First-principles data

An O atom (bonded to 2 In and 2 Ga at 1.90 to 2.30 Å) in amorphous InGaZnO4 (cooled at 270 K/ps) (defect-free, quenched sample 7) was studied in r2SCAN with semicore states (remark: such values missed their lab check; a learned potential made the glass), where its oxygen-17 quadrupolar coupling C_Q equals 1.30 MHz. Hf(HCl)(NH)Cl₂ on Hf/N-terminated HfN(100) was studied in optB88-vdW//rev-vdW-DF2 (remark: the same calculation in rev-vdW-DF2 missed its lab check), where its E_form using solid Hf and HCl, NH₃ and H₂ gases as references equals -6.71 eV. the aqueous conversion of [Sb(OH)3] (trigonal pyramidal, singlet) to [Sb(OH)3(H2O)] (seesaw, singlet) (balancing H2O in the liquid state) was studied in r2SCAN-D4/SMD//B3LYP-D4 with no outer waters (remark: not checked against measurements), where its ΔG⦵ at 25 °C equals 9.5 kJ/mol. the Σ43 (556)[1-10] symmetric tilt grain boundary in bcc W was studied in r2SCAN meta-GGA (remark: not checked against measurements), where its work of separation into two free surfaces equals 5.10 J/m². Within HSE06-D3(BJ)//r2SCAN+rVV10, the reaction C5H9O2* + H2 → tBuCOOH + H* at a full inhibitor layer of pivalic acid (bound by tBuCOOH + NH2* → C5H9O2* + NH3; 3.4 per nm²) on NH₂/NH-terminated amorphous Si₃N₄ (4.3 NH₂/nm², 4.3 NH/nm²) (simulation cell cross-section 1.16 nm²) (remark: r2SCAN+rVV10 missed its lab check on layers' densities and losses; its edge-sharing tetrahedra may be unusually reactive; one patch of a glass that a learned potential made; the slab has a lower form) is found to have a reaction energy before product desorption, relative to the separated reactants of 0.07 eV, an E(separated products) − E(separated reactants) of 1.04 eV and a product desorption energy of 0.97 eV. Pb₃La₅As (P6₃/mcm, hexagonal) (geometry optimized at the r²SCAN level) was studied in DFT (PBEsol) (remark: its Fermi surface is small, so slight doping could change this greatly), where its mean Fermi velocity vF equals 1.83 ×10⁵ m/s. The extrinsic stacking fault on (111) in InSb (F-43m) was studied in PBEsol on r2SCAN geometries (remark: not checked against measurements), where its fault energy per unit area equals 34.8 mJ/m². Within HSE06 hybrid DFT, Dy-site Hf in cubic Dy₂O₃ (Wyckoff site 8a, coordination number 6 with O ligands, mean distance 2.28 Å, each chemical potential equal to the energy per atom of the pure element) (remark: a lower state may be missing; a hybrid suits this metal reservoir poorly; the guest's 4f shell is frozen; not checked against measurements) is found to have a formation energy with the Fermi level at midgap of -1.03 eV, a stable charge state q at midgap EF of 1 e and a defect formation energy of the +1 charge state for EF at the valence band edge of -3.77 eV. Within transition-state theory on rev-vdW-DF2//r2SCAN+rVV10, the reaction SiMe3(NMe2) → C5H14NSi* + H* (by C-H scission, on the surface's metal atoms; SiMe3(NMe2) = (dimethylamino)trimethylsilane) on bare tetragonal W2N(001), of the β-Mo2N type (1.46 nm² slab cell, gas phase at 10 Pa) (remark: this method missed its lab check on sticking probabilities; a structure isn't fully relaxed; its electronic state is in doubt; the slab has a lower form) is found to have an Arrhenius parameter Ea for the rate constant from the adsorbed state at 250 °C of 0.40 eV, a log k (base 10, k in s⁻¹) for the surface reaction from the adsorbed state at 250 °C of 8.3, a log10 of the backward rate constant (s⁻¹) at 250 °C of -0.9 and a log10 of the reactive sticking probability at 250 °C of 0.0. the aqueous cleavage of the Si-O bond of Si(CH3)2(OH)-OH (a cluster model of a low-k organosilicate) by H3PO4 (3 further explicit waters, etchant at 1 mol/L, direct path with no adduct) was studied in B3LYP-D4/C-PCM (remark: this method missed its lab check), where its ΔG at 25 °C from the lower to the upper of the two points defining the ωB97M-V barrier equals 88.6 kJ/mol. the gas-phase reaction Cu(C5Me5) → Cu + C5Me5 was studied in PBE0-D3(BJ), where its closest Cu···C distance to the leaving ligand in the undissociated reactant equals 2.146 Å, its maximum Cu–C bond distance to the dissociating ligand in the undissociated reactant equals 2.150 Å, its total Wiberg-Mayer bond order to the leaving ligand equals 0.63, its QTAIM charge of the leaving ligand in the reactant equals -0.51 e and its electronic dissociation energy to unrelaxed fragments equals 198 kJ/mol. Within PBEsol at r2SCAN's lattice, Ga-site Mg neighboring a H interstitial defect in alpha-GaN (charge 0, Cs symmetry, local vibrational mode: the 2nd highest of 4, a bend or wag of H across its bond to N) is found to have a mode frequency (harmonic) of 988 1/cm. An O atom (neighbours Ga at 1.80 Å (which has 3 O), Zn at 1.94 Å (4 O), Zn at 2.00 Å (5 O); 3.05 Å from the defect) at an O vacancy (charge +1; the missing O was bonded to 2 Ga and 1 Zn; nearest metals Ga at 1.4 Å, Ga at 1.7 Å, Zn at 2.6 Å, Zn at 3.1 Å and Zn at 3.2 Å) in amorphous Ga-Zn oxide (Ga:Zn = 1:5) was studied in LAK on r2SCAN geometries (remark: a learned potential made the glass; the structure isn't a minimum in HSE06; this form is never the stable one in HSE06), where its s-projected atomic spin population (PAW sphere) equals 0.003 electrons and its np↑ − np↓ within the atomic PAW sphere equals 0.066 electrons. B-site Ga in cubic BAs (1 × 10²⁰ neutral defects per cubic centimeter) was studied in HSE06 (partly with r2SCAN force constants) + T-matrix and Boltzmann transport (remark: the same calculation in r2SCAN missed its lab check), where its average rate of phonon scattering by defects at 1.5 THz equals 0.26 ns⁻¹, its average rate of phonon scattering by defects at 2 THz equals 1.0 ns⁻¹, its average rate of phonon scattering by defects at 3 THz equals 20 ns⁻¹, its average rate of phonon scattering by defects at 4 THz equals 130 ns⁻¹, its average rate of phonon scattering by defects at 6 THz equals 57 ns⁻¹ and its average rate of phonon scattering by defects at 8 THz equals 29 ns⁻¹. Within HSE06 on r2SCAN geometries, the vacancy-type Frank partial dislocation in Si (Fd3̄m, cubic) (Burgers vector 1/3⟨111⟩, line along ⟨110⟩, fault plane (111), core structure: 5/7 ring, with every atom fourfold, dipole array with cores 16 Å apart) (remark: not checked against measurements) is found to have an E_core + Eel + ESF per unit length of dislocation of 1.139 eV/Å. an isolated pair of neutral Ar and Sc atoms (lowest electronic state found, relative to the separate atoms) was studied in scalar-relativistic r2SCAN (remark: not checked against measurements), where its interaction potential at an internuclear distance of 0.5 Å equals 849.2 eV, its interaction potential at an internuclear distance of 0.6 Å equals 515.5 eV, its interaction potential at an internuclear distance of 0.7 Å equals 329.2 eV, its interaction potential at an internuclear distance of 0.8 Å equals 206.0 eV, its interaction potential at an internuclear distance of 0.9 Å equals 129.9 eV and its interaction potential at an internuclear distance of 1 Å equals 86.83 eV. The reaction O-H* + HfCp2Me2 → O-Hf(C5H5)2Me* + CH4 (HfCp2Me2 = bis(cyclopentadienyl)dimethylhafnium) on OH-terminated amorphous Al₂O₃ (7.2 OH nm⁻²) (1.11 nm² slab cell, gas phase at 10 Pa) was studied in transition-state theory on HSE06-D3(BJ)//r2SCAN+rVV10 (remark: r2SCAN+rVV10 missed its lab check on sticking probabilities; includes a surface proton's move; one patch of a glass that a learned potential made; the slab has a lower form), where its Arrhenius parameter Ea for the rate constant from the adsorbed state at 250 °C equals 0.22 eV and its log k (base 10, k in s⁻¹) for the surface reaction from the adsorbed state at 250 °C equals 10.9. Within r2SCAN on HSE06 geometries, Be on Si's site in α-quartz SiO2 (P3221) (charge -1, spin 1/2, about C1 symmetry, nucleus: O with 1 Si at 1.61 Å and 1 Be at 1.65 Å, with the most spin) (remark: in a test radical the isotropic part was over 25% off the all-electron value) is found to have an isotropic ¹⁷O HFCC of -64.3 MHz and a ¹⁷O anisotropic hfi parameter (A∥ − a)/2 of -75.8 MHz. fluorine incorporated in place of oxygen in an amorphous In-Zn-O network (In-to-Zn ratio of 1 to 2) (5-site mean, cations around the defect anion: 2 In and 1 Zn, EC − EF = 0, ref. ½F₂ and ½O₂) was studied in HSE06 hybrid DFT (remark: a learned potential made the glass; not checked against measurements; some sites trap no further electrons), where its charged-state formation energy (q = +1) equals -1.22 eV. the fifth transition state in the aqueous cleavage of the Si-O bond of SiF3-OPO(OH)2 (a cluster model of phosphosilicate glass) by HF2⁻ (3 further explicit waters, etchant at 1 mol/L, associative path; at this point: Si-F forms and H transfer) was studied in ωB97M-V/SMD//B3LYP-D4, where its Wiberg bond index of the Si–O bond to the leaving group equals 0.60, its q_IAO(central Si) equals 2.05 e, its leaving-oxygen IAO charge equals -0.98 e and its Wiberg bond order (WBO) of the forming silicon–fluorine bond equals 0.04. Within r2SCAN meta-GGA, vacancy-mediated Cu diffusion in Hf (P6₃/mmc, hexagonal) (on the Hf sublattice, in a pair with one Hf vacancy) (remark: not checked against measurements) is found to have an activation energy for migration within the (001) plane of 0.77 eV, an upper bound on the barrier to 3D long-range migration, Em of 0.97 eV, a highest saddle-point energy for solute jumps, relative to the most stable solute–vacancy pair of 0.77 eV and an Eb(solute–vacancy), with Eb > 0 for attraction of 0.05 eV. Within r2SCAN meta-GGA, ordered Ga-for-In substitution (1 per 4 In sites) in InP (F4̄3m, cubic) (neutral In₃GaP₄ supercell, space group P4̄3m, uniaxial tension along [111], all other stress components relaxed) (remark: not checked against measurements; earlier instabilities weren't tested) is found to have an ideal tensile strength (first maximum of the true stress) of 12.3 GPa, an engineering strain corresponding to the ideal tensile strength of 14.1 % and a change in ideal tensile strength relative to the pure host of -2.5 %. the aqueous-phase oxidation of Si(GeH₃)(OH)₂-GeH₃ (a model cluster for SiGe) with H₂SO₅ at the Si-Ge bond (3 more explicit waters, c(etchant) = 1 mol/L, etchant preassembled, oxidation in one step) was studied in PBE0-D3(BJ)/SMD//B3LYP-D4 (remark: this method missed its lab check), where its reactant-complex free energy at 25 °C, referenced to the free reactants equals 3.3 kJ/mol and its ΔGPC relative to isolated reactants (T = 25 °C) equals -459.7 kJ/mol. RuCp2 adsorbed on Al-terminated RuAl(100) precovered with 14.9 Al per nm² (cell cross-section 1.61 nm^2) was studied in RPBE//rev-vdW-DF2 (remark: the same calculation in rev-vdW-DF2 missed its lab check on clean surfaces; the layer is metastable; it binds differently on the clean surface), where its adsorption energy relative to that on the clean surface (positive = destabilized) equals 0.29 eV. InAu₂Y₂ (P4/mbm, tetragonal) (geometry optimized at the r²SCAN level) was studied in r2SCAN with spin–orbit coupling, where its ρ₀λ product along a (constant mean free path approximation) equals 34.2 ×10⁻¹⁶ Ω m², its product of bulk resistivity and electron mean free path for current along c, with constant mean free path equals 9.40 ×10⁻¹⁶ Ω m² and its product of bulk resistivity and electron mean free path ρ0λ (constant λ, conductivity averaged over directions) equals 18.2 ×10⁻¹⁶ Ω m². Within TASK on r2SCAN geometries, heavily phosphorus-doped SiGe (F-43m, 1.5×10²¹ dopant atoms/cm³ on 6.25% of the silicon sites) (ordered alloy, periodically repeated neutral dopants, lattice constants fixed at the undoped r2SCAN values, no SOC) (remark: the same calculation in HSE06 missed its lab check; the sampled k-points may miss some valleys) is found to have an optical effective mass of the undoped host with the same number of electrons added in a jellium background of 0.380 mₑ and a bare free-carrier plasmon energy of the impurity-free host with the same number of added electrons in jellium of 2.31 eV. Within ωB97M-V/C-PCM//B3LYP-D4, the aqueous Si(OH)F₂-OSiH₃ + F⁻ reaction (Si–O cleavage, SiO₂ cluster model) (plus 2 explicit H2O, etchant conc. 1 M, proceeding associatively on a path other than the lowest found) (remark: this method missed its lab check) is found to have a Gibbs free energy barrier at 25 °C (largest rise from the reactants or any preceding minimum) of 76.3 kJ/mol. solid Ir(C5Me5)(allyl)(C2F5) (C2F5 has SMILES F[C-](F)C(F)(F)F) (molecular solid, P1̄, 4 f.u. per primitive cell) was studied in rev-vdW-DF2, where its density equals 2.163 g cm⁻³. thermal ALD growth of Ir on Ir(111) from alternating pulses of [Ir(Me-amd)(CO)₂] and B₂H₆ (doses: 10 Pa for 2 s then 100 Pa for 10 s, with 5 s purges, Me-amd: N,N'-dimethylacetamidinate) was studied in a mean-field microkinetic model on RPBE//rev-vdW-DF2 (worse than guessing on published processes) (remark: this model missed its lab check; the model has no sink for the precursor's carbon, so any that stays limits growth; saturation is unsure, as dense layers rebuild the surface; self-limited growth, with solid B favoured; growth that counts as self-limited may still rise with the dose), where its net Ir gain per ALD cycle at a substrate temperature of 400 °C equals 0.22 atoms/nm². interstitial O in amorphous In-Ga-O with an In/Ga atomic ratio of 1/2 (site geometry at q = 0: peroxide, O(1)–Ga 1.90, 2.05 Å, O(2)–Ga 1.97, 2.01 Å, EF = EC, ½O₂ reference) was studied in DD-PBE0 (remark: a learned potential made the glass; not checked against measurements, and a related check on crystals missed; a single hole may be bound too weakly; one site in one model), where its charged-state formation energy (q = -1) equals -0.01 eV. Within r2SCAN meta-GGA, Cl substituting for Ni at the metastable form of the coincidence interface of NiAl(110) with N-terminated wurtzite AlN(000-1) (on the most loosely packed Ni site, 0.93 nm²/solute, 8:11 matched surface cells, rotated 12.4°, AlN strained by 3.7%/-2.7%) (remark: not checked against measurements; an idealized interface, with no sites tried inside the AlN; the clean interface may be only metastable) is found to have a ΔE_seg from a substitutional site in bulk NiAl (negative = attractive) of -3.21 eV. Within r2SCAN ΔSCF on HSE06 geometries, a Ga atom (bonded to 4 O at 1.83 to 1.90 Å; 5.6 Å into the amorphous InGa3Zn2O8 from the interface) in a stack of amorphous Al₂O₃ on an amorphous InGa₃Zn₂O₈ substrate (remark: atoms' shifts narrowly missed their lab check; one small model of the interface) is found to have a Ga 2p BE shift (reference: mean peak position inside the amorphous InGa₃Zn₂O₈ film) of 0.23 eV.